Computed values

Crystal	System	Theory	Remark	Critical recoil energy [eV]	Threshold recoil energy divided by the unrelaxed removal energy
Si(100)-(2×1), with one Cl on each dimer atom	recoil ejection of Cl from the surface, kick 50° from the outward normal at a random open azimuth to the Cl atom, which has 1 Cl-Si bond to the surface and is outermost, 1.18 nm² cell at 0 K	r²SCAN molecular dynamics	this method missed its lab check on differences between elements' cohesive energies	5.70	1.40
α-quartz SiO2(10-10) with 7.6 vicinal silanols per nm²	recoil ejection of H from the surface, outward normal impulse on an outermost hydrogen atom bound to 1 surface oxygen atom, 1.31 nm² simulation cell at 0 K	r²SCAN molecular dynamics	not checked against measurements	7.49	1.30
bare TiN(100) slab	recoil ejection of Ti from the surface, Ti atom 0.16 Å below the topmost atom, with 5 Ti-N bonds to the surface, recoil along the outward surface normal, 0.71 nm² cell, 0 K	r²SCAN molecular dynamics	not checked against measurements; the free atom's calculated spin isn't the real one's	9.03	0.97
initially clean W(110) surface with Cl at a coverage of 4.7 × 10¹⁴ cm⁻²	recoil ejection of Cl from the surface, chlorine at the very top of the slab, attached through 3 Cl–W bonds, recoiling perpendicularly outward, 0 K, 0.85 nm² cell	r²SCAN molecular dynamics	this method missed its lab check on differences between elements' cohesive energies	4.33	1.02